First-principles data

Crystal, System, Functional, Remark, "N_broken (back bonds, per cell)"
"hydroxylated α-Al2O3(1-102), with 4.1 terminal OH and 4.1 bridging OH per nm², after replacing 8.2 OH per nm² by F", 1.22 nm² supercell, r2SCAN+rVV10, "a rebuilt layer, which a real surface needn't reach; the starting surface has a lower form", 7
H-covered 4H-SiC(000-1) face (H:C = 1:1 in the top layer) after 1.0 H per nm² are replaced by F, 0.98 nm² supercell, r2SCAN+rVV10, on the hexagonally stacked one of this polytype's two terraces, 0
"tetragonal SrTiO3(001) (TiO2 termination), clean at the outset, carrying 7.4 adsorbed HF per nm²", 1.21 nm² supercell, r2SCAN+rVV10, "a rebuilt layer, which a real surface needn't reach", 16
clean Ru(10-10) surface after uptake of 2.2 Br atoms/nm², 0.92 nm² supercell, r2SCAN+rVV10, its electronic state is in doubt; r2SCAN+rVV10's magnetism here may be an artefact, 0
"F-bearing fluorinated hexagonal La2O3(0001), restructured, after each of 2.5 O per nm² was replaced by 2 F", 1.20 nm² supercell, r2SCAN+rVV10, "a rebuilt layer, which a real surface needn't reach", 1
"TiSi2(C54)(001), rearranged from the bare surface, at 5.1 adsorbed I per nm²", 1.57 nm² supercell, r2SCAN+rVV10, "a rebuilt layer, which a real surface needn't reach", 15
"diamond(111), with one H on each top C atom, after replacing 13.7 H per nm² by Cl", 0.88 nm² supercell, r2SCAN+rVV10, "this coverage is unstable against its neighbours, or a lower structure was missed", 0
initially clean Cu2O(111) with 14.5 adsorbed HCl molecules per nm², 1.24 nm² supercell, r2SCAN+rVV10, "a rebuilt layer, which a real surface needn't reach", 51
"O-covered CoSi2(111), Si-Co-Si trilayer terminated (12.8 O per nm², starting from the bare surface)", 1.10 nm² supercell, r2SCAN+rVV10, "a rebuilt layer, which a real surface needn't reach", 32
clean Ir(111) surface after uptake of 3.9 O atoms/nm², 0.76 nm² supercell, r2SCAN+rVV10, -, 0
"initially bare Nb(110), after adsorbing 9.8 S per nm²", 0.92 nm² cell, r2SCAN+rVV10, "a rebuilt layer, which a real surface needn't reach", 4
clean Ag(111) surface after uptake of 3.5 S atoms/nm², 0.86 nm² supercell, r2SCAN+rVV10, -, 0